First-principles data

| Compound | Space group | System | Method | Result |
|---|---|---|---|---|
| ThCr2Si2-type As₂BaCo₂(001) slab | - | without spin polarization | r²SCAN | work function 1.79 eV |
| BaCs₂Nb₂O₇ | C2/m, no. 12 | - | r²SCAN | volume per atom 16.7 Å3/atom |